formula	symmetry	case	theory	remark	result	experiment
trigonal Zn2NCl	P3m1, #156	-	rSCAN	doubtful: the gap is so narrow that the bands may be inverted	harmonic average of the effective mass of holes over crystal directions 0.180 m_e	-
trigonal indium aluminum phosphide InAl2P3	P3m1, #156	-	HSE06	-	theoretical lowest direct band-gap energy E_dir 2.623 eV	-
orthorhombic ordered HfGe0.5Si0.5O4	Cmm2, #35	-	PBEsol	-	transverse acoustic velocity vT in polycrystalline form 4.005 km/s; θD from elastic constants 606.3 K	-
hexagonal CdIn2GeO6	P-6m2, #187	-	LDA	-	enthalpy of formation -1.58 eV atom⁻¹	-
3R-MoS2	R3m	-	rev-vdW-DF2	-	lowest optical phonon frequency at Γ (imaginary shown as negative) 281.2 cm⁻¹	-
Co2CuAl	P3m1	-	PBE	-	net magnetization 0.75 μ_B/atom	-
rhombohedral scandium aluminum bismuth oxide Sc2AlBiO6	R3, #146	R3 ordering, 88% unlike pairs	PBEsol	-	atomic volume 11.7 Å³ per atom	-
Ga4NAs2Sb	Pmm2	-	PBEsol	-	atomic volume 20.7 Å³ per atom	-
tetragonal ordered Cs0.5K0.5NiF3	P4/mmm, #123	-	PBE+U	-	enthalpy of formation -2.62 eV atom⁻¹	-
MnFeCo3Ni3	P4mm	-	PBEsol	-	atomic volume 10.5 Å³ per atom	-
orthorhombic indium copper oxide InCuO	Aem2, #39	uniaxial [100] strain of -1.5%	LDA	-	near-Fermi-level density of states (DOS, window half-width ≈ 0.4 eV) 0.183 states/eV per atom	-
hexagonal ZnTe	P6_3mc, #186	-	PBE	-	elastic stiffness constant C33 86.91 GPa; elastic stiffness constant C44 18.20 GPa; νH 0.308; aggregate compressional wave velocity VP 3.718 km/s; transverse acoustic velocity vT in polycrystalline form 1.958 km/s; θD from elastic constants 209.0 K	ZnTe (F-43m): Poisson's ratio 0.31, longitudinal speed of sound 3.8 km/s (298 K); ZnTe (cubic, F-43m): Debye temperature 225 K (single crystal)